DFT results

TaNb$_2$WSe$_8$ in Pmm2, neutral W on the Ta site (WTa), supercell of 48 atoms / vdW-DF3-opt2 / N(E) within ~0.4 eV of E$_F$: 0.539 states/eV per atom
AuAgIn$_4$ in P4/mmm, neutral Ag vacancy (VAg), 24 atoms per supercell, pure elements as reference / r2SCAN+SOC (remark: doubtful: it includes the strain energy of another functional's geometry) / defect formation energy: 0.58 eV
InB3N4 in P3m1, (11-20) surface, 5.5 Å film / HSE06 (remark: doubtful: the cells may differ in a second way, such as a distortion that only some of them made, so their differences needn't come from the stated change) / average nearest-neighbor distance ⟨d$_{NN}$⟩: 1.509 Å / height difference between the highest and lowest nuclei in the film: 5.531 Å
(1 1 0)-oriented SrMg$_3$Cu surface in P2$_1$/m, film thickness 8.1 Å / HSE06 / work function Φ: 3.03 eV
AgCu$_4$ in I4/mmm / r2SCAN / volume: 12.7 Å³ per atom
ZnAl2O4 spinel in Fd-3m, As substituting for Al, 1 in 16 / r2SCAN+rVV10 / substitution energy: 7.48 eV
(0001)-oriented Cu$_3$In surface in P6$_3$/mmc, film thickness 4.3 Å / MS-PBEl / work function Φ: 4.37 eV
In$_2$Al$_5$P$_2$As$_5$ in Cm, neutral Al vacancy (VAl) (site 1 of 5), 42 atoms per supercell, pure elements as reference / LDA / defect formation energy: 4.11 eV
Nb$_4$AlB in P4/mcc, neutral B on the Al site (BAl), supercell of 24 atoms / r2SCAN / N(E) within ~0.4 eV of E$_F$: 0.547 states/eV per atom
(0 1 0)-oriented Sc$_2$SbBi surface in Pbcm, film thickness 10.8 Å / optB88-vdW (remark: doubtful: it includes the strain energy of another functional's geometry) / surface energy: 1.01 J/m2
MoPtNi2 in Pnma, neutral Mo-on-Ni antisite (site 2 of 2), 32-atom cell, from the pure elements / BEEF-vdW (remark: doubtful: it includes the strain energy of another functional's geometry) / defect formation energy: 0.79 eV
kotulskite (palladium monotelluride), substitutional Na on the Pd site (NaPd), on 1 of 16 sublattice sites / HSE06 / N(E) within ~0.4 eV of E$_F$: 0.421 states/eV per atom
Ga4GeSb2Se in I-42m, Bi substituting for Sb, 1 in 10 / BLYP (remark: doubtful: it includes the strain energy of another functional's geometry) / substitution energy: 0.42 eV
Li2HgSiSe4 in I-42m / HSE06 / calculated VBM–CBM gap: 2.20 eV
LiF$_2$H in R-3m, neutral Li vacancy (VLi), supercell of 32 atoms / mBEEF / net spin magnetisation per cell: 1 μ_B / maximum atom-resolved spin moment: 0.133 μ_B
Ta2MoCo9 in P-3m1, (0001) surface, 18.6 Å film / r2SCAN+rVV10 / calculated VBM–CBM gap: 0.00 eV